Relaxed structures from a DFT study of N on As's site at the Ga core of the 90° Shockley partial in GaAs (F-43m)

They can include metastable forms and reference structures, such as a clean host or a free molecule. Learned potentials proposed many of the starting structures, and made any amorphous part.

The defect in the dipole's cell (As287Ga288N, charge -2), relaxed in r2SCAN:
576
Lattice="19.6274 -19.6999 0.0151 21.968 19.6999 -0.0305 0 0 16.0337" pbc="T T T"
As 20.445 -16.826 0.039
Ga 22.732 -15.996 0.029
As 15.68 -13.527 0.029
As 22.63 -13.539 0.017
Ga 18.001 -12.71 0.025
Ga 24.913 -12.688 0.008
As 10.978 -10.235 0.037
As 17.969 -10.248 0.02
As 24.885 -10.243 0.002
Ga 13.303 -9.379 0.028
Ga 20.289 -9.435 0.011
As 20.323 -6.976 0.01
As 13.334 -6.889 0.022
Ga 22.642 -6.154 -0.001
Ga 29.513 -6.197 -0.001
Ga 8.601 -6.105 0.029
Ga 15.697 -6.136 0.015
As 36.23 -3.784 -0.006
As 15.839 -3.683 -0.001
As 22.76 -3.695 -0.004
As 8.508 -3.65 0.037
Ga 3.823 -2.871 0.039
Ga 18.188 -2.863 0.006
As 18.469 -0.415 0.04
As 38.251 -0.431 -0.004
Ga 7.862 0.407 0.04
Ga 20.807 0.423 0.004
As 35.452 2.824 0.024
As 21.128 2.871 -0.001
As 14.365 3.019 -0.009
Ga 30.605 3.61 0.047
Ga 23.468 3.704 -0.01
Ga 37.76 3.709 0.014
Ga 16.651 3.761 -0.005
As 30.606 6.106 0.018
As 16.712 6.194 -0.003
As 23.58 6.161 -0.004
Ga 19.006 6.999 -0.005
Ga 25.915 6.974 -0.001
Ga 32.942 6.968 0.01
As 19.022 9.445 0.002
As 25.95 9.437 0.002
Ga 14.433 10.21 0.011
Ga 21.323 10.265 -0.001
Ga 28.277 10.266 0.011
As 14.407 12.645 0.042
As 21.285 12.716 0.005
As 28.251 12.731 0.004
Ga 16.69 13.478 -0.007
Ga 23.589 13.54 0.003
As 23.486 15.994 0.005
Ga 18.855 16.802 0
As 3.487 -0.417 0.103
Ga 1.16 0.417 0.074
Ga 31.885 -3.012 0.155
Ga 14.003 0.621 0.211
As 32.448 -0.622 0.626
Ga 11.677 0.779 0.899
As 34.696 -0.604 1.788
As 12.242 -3.436 1.915
As 28.756 -0.469 1.891
Ga 24.313 0.422 1.925
As 10.963 2.9 1.909
Ga 8.71 6.994 1.948
As 16.984 -16.818 2.042
Ga 19.287 -15.99 2.039
As 19.17 -13.535 2.027
As 26.054 -13.524 1.998
Ga 14.467 -12.74 2.032
Ga 21.475 -12.717 2.018
As 14.462 -10.251 2.025
As 21.44 -10.261 2.012
As 28.312 -10.274 1.985
Ga 30.618 -9.51 1.991
Ga 9.821 -9.362 2.044
Ga 16.798 -9.43 2.026
Ga 23.743 -9.437 2.006
As 30.606 -7.086 1.991
As 16.838 -6.961 2.03
As 23.769 -6.985 2.001
As 9.829 -6.86 2.04
Ga 19.174 -6.152 2.015
Ga 26.076 -6.177 1.99
Ga 12.159 -5.964 2.006
As 5.04 -3.67 2.047
As 19.299 -3.692 2.02
As 26.164 -3.721 1.979
Ga 35.105 -3.021 2.013
Ga 21.636 -2.861 1.996
Ga 28.471 -2.928 1.979
Ga 14.689 -2.803 1.967
As 21.951 -0.411 1.986
Ga 39.276 0.424 2.022
As 4.252 2.869 2.017
As 17.691 2.864 2.01
As 24.635 2.87 1.98
Ga 34.153 3.565 2.017
Ga 6.514 3.732 1.985
Ga 20.003 3.696 2.008
Ga 27.018 3.661 1.984
Ga 13.213 3.798 1.995
As 27.093 6.138 1.995
As 34.099 6.076 2.007
As 13.269 6.22 1.995
As 20.119 6.153 2.004
Ga 15.572 6.978 2.007
Ga 22.433 6.983 2.004
Ga 29.443 6.953 2.028
As 15.579 9.414 2.014
As 22.472 9.442 2.007
As 29.468 9.446 2.015
Ga 17.867 10.247 2.01
Ga 24.789 10.27 2.008
As 17.825 12.694 2.015
As 24.767 12.73 2.01
Ga 20.113 13.526 2.008
Ga 27.086 13.571 2.018
As 20.003 15.978 2.009
Ga 22.284 16.814 2.004
As 21.972 19.273 2.015
Ga 32.894 -6.305 2.088
Ga 7.367 -2.799 2.111
As 15.063 -0.39 2.146
Ga 4.663 0.421 2.089
Ga 17.394 0.414 2.077
As 31.702 2.765 2.101
As 32.857 -3.882 2.18
As 7.037 -0.347 2.188
Ga 31.027 0.37 2.328
Ga 27.656 0.38 3.893
As 9.862 6.208 3.94
As 20.442 -16.829 4.04
Ga 22.732 -16 4.033
As 15.67 -13.543 4.032
As 22.619 -13.548 4.022
Ga 17.993 -12.722 4.028
Ga 24.911 -12.731 4.011
As 10.981 -10.25 4.037
As 17.968 -10.261 4.023
As 24.865 -10.284 4.007
Ga 27.162 -9.488 3.992
Ga 13.3 -9.373 4.018
Ga 20.286 -9.444 4.016
As 27.156 -7.055 3.994
As 20.323 -6.986 4.013
As 13.325 -6.876 4.002
Ga 29.465 -6.335 3.994
Ga 22.636 -6.158 4.002
Ga 15.682 -6.093 4.031
Ga 8.699 -5.914 4.045
As 29.453 -3.923 3.969
As 22.752 -3.703 3.994
As 15.765 -3.629 4.042
As 8.798 -3.394 4.05
Ga 3.79 -2.883 4.037
Ga 18.147 -2.852 4.022
Ga 25.067 -2.88 3.98
Ga 11.457 -2.334 3.987
N 11.867 -0.46 4.047
As 3.451 -0.427 4.034
As 25.341 -0.427 3.961
As 38.072 -0.43 3.962
Ga 1.126 0.413 4.031
Ga 20.844 0.42 4.017
Ga 35.675 0.397 3.981
As 14.219 2.768 3.966
As 28.15 2.817 4.009
As 7.609 2.937 4.002
As 21.147 2.871 4.001
As 35.408 2.852 4.015
Ga 16.519 3.637 4.003
Ga 23.487 3.699 3.991
Ga 37.744 3.692 4.004
Ga 9.867 3.777 3.978
As 16.659 6.108 4.009
As 23.6 6.163 3.999
Ga 32.941 6.949 4.018
Ga 12.146 7.012 3.998
Ga 18.961 6.952 4.006
Ga 25.936 6.989 3.999
As 12.131 9.436 3.998
As 18.999 9.411 4.012
As 25.981 9.463 4.004
Ga 14.44 10.196 4.026
Ga 21.301 10.248 4.01
Ga 28.314 10.322 4.014
As 21.266 12.704 4.014
As 28.333 12.813 4.011
Ga 16.677 13.504 4.026
Ga 23.57 13.53 4.009
As 23.458 15.985 4.009
Ga 18.835 16.818 4.007
As 36.21 -3.748 4.058
As 18.487 -0.407 4.08
Ga 13.654 0.248 4.096
Ga 30.572 3.616 4.098
As 30.594 6.106 4.056
As 14.417 12.62 4.059
Ga 31.673 -3.049 4.172
Ga 8.213 0.542 4.221
As 31.143 -0.644 4.591
Ga 10.543 0.41 5.124
As 28.869 -0.641 5.745
As 10.985 2.809 5.888
As 16.951 -16.826 6.046
Ga 19.263 -16.006 6.039
As 19.155 -13.547 6.035
As 26.053 -13.526 6.019
Ga 14.5 -12.702 6.037
Ga 21.463 -12.73 6.027
As 21.426 -10.273 6.022
As 28.31 -10.28 5.994
As 14.479 -10.227 6.018
Ga 23.728 -9.452 6.008
Ga 30.609 -9.49 6.017
Ga 9.82 -9.377 6.04
Ga 16.811 -9.423 6.025
As 30.594 -7.067 6.021
As 16.851 -6.962 6.018
As 23.747 -7.002 6.008
As 9.831 -6.88 6.035
Ga 19.184 -6.153 6.017
Ga 26.053 -6.212 6
Ga 12.169 -6.015 6.011
As 26.11 -3.765 5.99
As 5.019 -3.692 6.027
As 19.311 -3.697 6.009
As 12.245 -3.522 6.029
Ga 28.412 -3.04 5.958
Ga 21.646 -2.867 6.003
Ga 35.035 -2.898 6.048
Ga 7.333 -2.806 5.988
As 6.829 -0.385 6.043
As 21.967 -0.419 6.008
As 34.713 -0.445 6.026
Ga 4.533 0.414 6.039
Ga 24.294 0.427 5.987
Ga 39.215 0.41 5.998
As 4.244 2.872 6.019
As 17.676 2.86 6.007
As 24.62 2.874 6.001
Ga 6.513 3.73 6.015
Ga 13.228 3.718 5.959
Ga 19.999 3.686 5.999
Ga 26.985 3.687 5.992
As 20.118 6.146 6.006
As 13.261 6.163 5.988
As 27.082 6.154 6.009
As 34.149 6.151 6.023
Ga 8.716 6.983 5.959
Ga 15.556 6.963 6.012
Ga 22.434 6.974 6.001
Ga 29.429 6.973 6.043
As 15.573 9.404 6.031
As 22.47 9.433 6.008
As 29.462 9.456 6.024
Ga 17.861 10.244 6.015
Ga 24.788 10.258 6.007
As 17.822 12.693 6.026
As 24.759 12.718 6.008
Ga 20.106 13.539 6.014
Ga 27.075 13.555 6.003
As 19.996 15.994 6.016
Ga 22.28 16.826 6.01
As 21.962 19.284 5.997
Ga 32.889 -6.283 6.066
As 32.835 -3.865 6.122
Ga 14.644 -2.778 6.1
Ga 17.266 0.421 6.059
As 31.886 2.842 6.101
Ga 34.226 3.679 6.055
As 14.864 -0.327 6.175
Ga 32.384 0.429 6.352
As 10.245 -0.384 7.584
Ga 10.821 -2.754 7.941
As 25.488 -0.429 7.93
Ga 27.894 0.393 7.87
Ga 9.894 3.715 7.896
As 9.855 6.163 7.944
As 20.434 -16.832 8.042
Ga 22.723 -16.006 8.033
As 15.672 -13.536 8.046
As 22.62 -13.55 8.028
Ga 17.992 -12.716 8.042
Ga 24.903 -12.701 8.01
As 17.964 -10.253 8.034
As 24.867 -10.26 8.013
As 10.98 -10.249 8.048
Ga 27.169 -9.469 7.997
Ga 13.31 -9.403 8.026
Ga 20.284 -9.439 8.028
As 20.32 -6.979 8.026
As 27.169 -7.032 8.007
As 13.349 -6.925 7.997
Ga 29.465 -6.252 8.02
Ga 22.638 -6.156 8.017
Ga 8.601 -6.105 8.044
Ga 15.701 -6.141 8.028
As 29.48 -3.827 7.996
As 8.512 -3.653 8.033
As 15.846 -3.688 8.033
As 22.757 -3.697 8.012
As 36.185 -3.733 8.048
Ga 3.822 -2.866 8.037
Ga 18.194 -2.866 8.023
Ga 25.079 -2.871 7.999
As 18.503 -0.419 8.002
As 38.16 -0.427 8.026
Ga 1.14 0.41 8.041
Ga 7.961 0.389 8.042
Ga 20.833 0.419 7.992
As 28.188 2.842 7.97
As 35.428 2.812 8.043
As 7.638 2.865 8
As 21.134 2.868 8.005
As 14.356 2.997 8
Ga 23.472 3.7 8.003
Ga 37.731 3.696 8.032
Ga 16.634 3.753 8.014
As 30.603 6.102 8.041
As 16.711 6.188 8.018
As 23.583 6.158 8.01
Ga 12.139 6.979 7.986
Ga 19.003 6.999 8.012
Ga 25.917 6.971 8.015
Ga 32.944 6.953 8.035
As 12.134 9.409 7.995
As 19.022 9.446 8.017
As 25.95 9.434 8.017
Ga 14.427 10.221 8.032
Ga 21.321 10.27 8.011
Ga 28.277 10.263 8.03
As 21.282 12.723 8.013
As 28.252 12.728 8.018
Ga 16.663 13.523 8.022
Ga 23.586 13.547 8.011
As 23.483 16.001 8.008
Ga 18.821 16.818 8.019
Ga 31.742 -3.002 8.122
As 3.491 -0.412 8.076
Ga 35.797 0.332 8.107
Ga 30.598 3.609 8.08
As 14.393 12.657 8.067
Ga 13.893 0.609 8.286
As 32.211 -0.685 8.44
Ga 11.652 0.591 9.304
As 12.243 -3.573 9.89
Ga 24.32 0.416 9.944
As 10.976 2.913 9.908
Ga 8.715 6.991 9.944
Ga 19.276 -15.995 10.047
As 19.169 -13.538 10.041
As 26.051 -13.511 10.001
Ga 21.473 -12.721 10.031
As 14.462 -10.256 10.039
As 21.435 -10.265 10.029
As 28.314 -10.275 9.993
Ga 30.621 -9.499 10.009
Ga 16.798 -9.436 10.043
Ga 23.737 -9.442 10.021
As 30.611 -7.077 10.009
As 16.839 -6.968 10.045
As 23.76 -6.99 10.021
As 9.829 -6.895 10.044
Ga 19.175 -6.154 10.033
Ga 26.066 -6.185 10.011
Ga 12.178 -6.05 9.977
As 19.308 -3.693 10.037
As 26.151 -3.731 10.008
Ga 21.644 -2.86 10.017
Ga 28.455 -2.938 10.001
Ga 14.682 -2.813 10.006
As 28.739 -0.483 9.957
As 21.957 -0.411 9.994
Ga 17.496 0.412 10.046
Ga 39.297 0.416 10.014
As 4.244 2.867 10.021
As 17.716 2.87 10.016
As 24.636 2.866 9.997
Ga 20.019 3.701 10.015
Ga 27.017 3.656 10.002
Ga 6.496 3.751 9.972
Ga 13.212 3.817 9.976
As 27.092 6.132 10.012
As 34.104 6.06 10.033
As 13.273 6.236 10.011
As 20.129 6.158 10.015
Ga 15.575 6.994 10.019
Ga 22.439 6.988 10.015
As 15.581 9.429 10.031
As 22.473 9.446 10.018
As 29.464 9.429 10.034
Ga 17.868 10.26 10.019
Ga 24.789 10.272 10.019
As 17.826 12.706 10.02
As 24.763 12.733 10.02
Ga 20.114 13.535 10.017
Ga 27.082 13.57 10.024
As 20.005 15.983 10.012
Ga 22.286 16.817 10.008
As 21.992 19.275 10.002
As 16.975 -16.823 10.055
Ga 14.465 -12.745 10.052
Ga 9.818 -9.388 10.056
Ga 32.885 -6.23 10.099
As 32.855 -3.806 10.145
As 5.032 -3.669 10.054
Ga 7.355 -2.797 10.078
Ga 35.091 -2.829 10.061
As 15.212 -0.403 10.078
As 34.637 -0.442 10.096
Ga 4.667 0.419 10.075
As 31.723 2.734 10.11
Ga 34.178 3.54 10.061
Ga 29.443 6.937 10.053
As 7.052 -0.341 10.184
Ga 31.052 0.327 10.282
As 11.76 -0.371 11.637
Ga 11.189 -2.755 11.945
Ga 27.634 0.386 11.924
Ga 35.957 0.384 11.923
Ga 9.86 3.8 11.929
Ga 22.728 -16 12.043
As 22.621 -13.548 12.036
Ga 18.004 -12.713 12.046
Ga 24.912 -12.724 12.021
As 17.973 -10.255 12.043
As 24.869 -10.279 12.022
Ga 27.168 -9.488 12.004
Ga 13.302 -9.386 12.039
Ga 20.29 -9.439 12.035
As 27.163 -7.054 12.012
As 20.323 -6.981 12.034
As 13.322 -6.896 12.019
Ga 29.47 -6.322 12.008
Ga 22.637 -6.156 12.025
Ga 15.679 -6.114 12.047
As 29.471 -3.911 11.989
As 22.755 -3.701 12.021
As 36.239 -3.738 12.032
Ga 3.789 -2.879 12.046
Ga 18.161 -2.852 12.037
Ga 25.07 -2.882 12.011
As 3.458 -0.423 12.028
As 25.324 -0.428 11.997
Ga 1.139 0.416 12.027
Ga 14.05 0.404 12.05
Ga 20.866 0.421 12.033
As 28.15 2.815 12.029
As 14.288 2.873 11.967
As 21.153 2.873 12.015
As 7.573 3.003 12.006
Ga 16.583 3.689 12.012
Ga 23.489 3.7 12.006
Ga 37.755 3.711 12.029
As 16.683 6.143 12.02
As 9.854 6.229 11.952
As 23.598 6.164 12.013
Ga 32.943 6.941 12.034
Ga 12.143 7.022 12.011
Ga 18.982 6.971 12.018
Ga 25.931 6.985 12.013
As 12.135 9.447 12.016
As 19.01 9.423 12.019
As 25.972 9.457 12.019
Ga 14.439 10.224 12.037
Ga 21.31 10.256 12.022
Ga 28.304 10.301 12.029
As 21.272 12.709 12.022
As 28.308 12.786 12.024
Ga 16.689 13.521 12.031
Ga 23.574 13.534 12.022
As 23.46 15.987 12.018
Ga 18.873 16.819 12.028
As 20.438 -16.827 12.051
As 15.685 -13.525 12.055
As 10.98 -10.261 12.055
Ga 8.674 -6.001 12.053
As 15.781 -3.648 12.051
As 8.701 -3.493 12.056
As 18.524 -0.409 12.086
As 38.284 -0.425 12.057
As 35.458 2.836 12.058
Ga 30.592 3.574 12.108
As 30.602 6.077 12.078
As 14.42 12.652 12.06
Ga 31.698 -3.034 12.165
Ga 8.046 0.612 12.274
As 31.224 -0.631 12.643
Ga 10.288 0.604 13.286
As 28.906 -0.608 13.754
As 34.888 -0.45 13.95
As 10.943 2.914 13.915
As 26.047 -13.504 14.041
Ga 21.476 -12.722 14.045
As 21.437 -10.265 14.04
As 28.317 -10.267 14.013
Ga 30.617 -9.476 14.036
Ga 16.813 -9.421 14.045
Ga 23.74 -9.445 14.028
As 16.849 -6.962 14.041
As 23.761 -6.995 14.028
As 30.612 -7.048 14.036
Ga 19.182 -6.15 14.039
Ga 26.07 -6.201 14.017
Ga 12.173 -6.047 14.043
As 26.144 -3.754 14.015
As 5.004 -3.7 14.046
As 19.311 -3.694 14.032
As 12.231 -3.56 14.04
Ga 28.447 -3.002 13.971
Ga 21.645 -2.864 14.025
Ga 35.103 -2.914 14.029
Ga 7.311 -2.816 14.042
As 21.945 -0.414 14.046
Ga 24.269 0.434 14.013
Ga 39.37 0.431 14.041
As 4.23 2.875 14.039
As 17.697 2.868 14.023
As 24.615 2.879 14.02
Ga 13.234 3.716 13.977
Ga 20.015 3.692 14.017
Ga 26.983 3.693 14.004
Ga 6.49 3.758 14.034
As 13.261 6.164 14.001
As 20.123 6.152 14.022
As 27.078 6.158 14.025
As 34.156 6.159 14.044
Ga 8.715 6.994 13.976
Ga 15.558 6.969 14.023
Ga 22.438 6.977 14.018
As 15.575 9.411 14.038
As 22.47 9.435 14.025
As 29.458 9.447 14.039
Ga 17.869 10.236 14.025
Ga 24.786 10.257 14.025
As 17.838 12.68 14.024
As 24.753 12.716 14.025
Ga 20.122 13.528 14.033
Ga 27.069 13.547 14.024
As 20.023 15.979 14.034
Ga 22.304 16.821 14.035
As 22.066 19.286 14.044
As 16.979 -16.819 14.07
Ga 19.282 -15.994 14.064
As 19.17 -13.536 14.054
Ga 14.505 -12.689 14.057
As 14.477 -10.213 14.051
Ga 9.817 -9.389 14.056
As 9.827 -6.897 14.057
Ga 32.909 -6.265 14.081
As 32.881 -3.835 14.126
Ga 14.645 -2.797 14.077
As 6.743 -0.404 14.084
Ga 4.465 0.411 14.073
Ga 17.342 0.422 14.079
As 31.93 2.809 14.131
Ga 34.261 3.69 14.056
Ga 29.429 6.964 14.052
As 14.962 -0.348 14.176
Ga 32.622 0.417 14.353
As 10.125 -0.421 15.582
As 25.475 -0.422 15.943
Ga 27.875 0.407 15.857
Ga 9.869 3.757 15.938
Ga 27.19 -9.443 16.018
As 27.208 -6.996 16.024
As 29.568 -3.743 16.016
Ga 25.082 -2.866 16.009
Ga 10.825 -2.775 15.952
Ga 35.938 0.376 15.955
As 7.623 2.881 16.013
As 28.188 2.851 15.981
As 9.848 6.191 15.977
Ga 12.144 6.976 16.005
As 12.137 9.406 16.01
